Q: What does RPA@r2SCAN give for In3BAs4 (space group Amm2)?
A: The energy of formation is -0.02 eV/atom.

Task: estimate the hybrid DFT (HSE06) result for Sc2GeO4 (space group Fd-3m) (at 12 GPa).
Answer: volume 12.2 Å³/atom

Q: What does DFT (r2SCAN) give for In5SbAlP7 (space group R3m)?
A: The energy of formation is -0.25 eV/atom.

Q: What does hybrid DFT (HSE06) give for Ba2HfOS3 (space group Immm) (+0.5% biaxial strain in the (001) plane)?
A: The calculated smallest direct gap is 2.639 eV, the energy relative to the unstrained cell is 0.651 meV/atom and the mean in-plane stress, positive in tension is 1.009 GPa.

Q: What does HSE06+D3(BJ) give for CuS2C2O6F6 (space group P-1) (-0.5% uniaxial strain along [010])?
A: The net moment is 0.06 μB/atom.

Task: estimate the PET-OMat-S (machine-learned potential) result for Ir5CrAs (space group P4/mmm) (remark: without LO-TO splitting).
Answer: top optical phonon 260 cm-1

Task: estimate the hybrid DFT (HSE06) result for Sn2Pb2Se3Te (space group P4mm).
Answer: calculated smallest direct gap 0.683 eV

Task: estimate the DFT-PBEsol result for ReNi2Pd2Cu3 (space group P4mm).
Answer: net moment 0.19 μB/atom

Task: estimate the WC result for Ti2ScNaO6 (space group R3) (on the lattice of NaScPb2O6) (remark: doubtful).
Answer: mean electron mass 2.80 m_e

Q: What does DFT (r2SCAN) give for Ta2Se3 (space group P21/m) (+0.5% uniaxial strain along [100])?
A: The longest distance from Se to its first shell of neighbours is 3.100 Å.

Task: estimate the r2SCAN+rVV10 result for Cs4CrSiBr12 (space group R-3m).
Answer: net moment 0.15 μB/atom

Q: What does hybrid DFT (HSE06) give for Cr2N (space group P42/mnm)?
A: The calculated band gap is 0.00 eV.
As measured, Cr2N (P-31m) has a band gap of 0 eV (metallic, no gap).

Task: estimate the DFT (r2SCAN) result for Mo3Ta4 (space group C2/m).
Answer: shortest distance from Mo to another atom 2.732 Å

Task: estimate the MEAM (force field) result for Fe3Co4 (space group I4/mmm) (remark: without LO-TO splitting).
Answer: top optical phonon 293 cm-1

Task: estimate the vdW-DF3-opt1 result for Ba2SbTaO6 (space group C2/m).
Answer: calculated smallest direct gap 1.775 eV

Q: What does rev-vdW-DF2 give for Cr2PdTe6 (space group P-31m) (+1% uniaxial strain along [11-20])?
A: The density of states within about 0.2 eV of the Fermi level is 0.447 states/eV per atom, the spin polarisation near the Fermi level is 34.97 %, the largest spin moment on one atom is 2.693 μB, the energy relative to the unstrained cell is 0.331 meV/atom and the uniaxial stress, positive in tension is 0.465 GPa.

Task: estimate the HSE06+D3 result for TlGaSSe (space group P3m1) (+2.25% uniaxial strain along [1-100]).
Answer: calculated smallest direct gap 0.812 eV, energy relative to the unstrained cell 2.618 meV/atom and uniaxial stress, positive in tension 1.486 GPa

Q: What does DFT (r2SCAN) give for CoAl7MoW2 (space group Cm)?
A: The elastic Debye temperature is 455.3 K.

Q: What does PET-OMat-S (machine-learned potential) give for MgPb4Se4Te (space group I4mm)?
A: The energy of formation is -0.60 eV/atom.

Q: What does DFT (LDA) give for Sn3Se4 (space group P21/c)?
A: The density of states within about 0.4 eV of the Fermi level is 0.368 states/eV per atom.

Q: What does PET-OMAD-S (machine-learned potential) give for Mo4V3 (space group I4/mmm)?
A: The elastic constant C44 is 42.38 GPa, the Poisson's ratio (Hill average) is 0.371, the longitudinal speed of sound in a polycrystal is 5.836 km/s, the transverse speed of sound in a polycrystal is 2.642 km/s and the elastic Debye temperature is 366.2 K.

Task: estimate the DFT (LDA) result for GaAsO3 (space group R3m).
Answer: volume 11.9 Å³/atom

Q: What does hybrid DFT (HSE06) give for Al5Mo (space group P6322)?
A: The density of states within about 0.4 eV of the Fermi level is 0.150 states/eV per atom and the energy relative to the P321 structure is -3.33 meV/atom.

Q: What does hybrid DFT (HSE06) give for In3Cs3As2 (space group R-3m) (remark: doubtful: it includes the strain energy of another functional's geometry)?
A: The energy of formation is -0.12 eV/atom.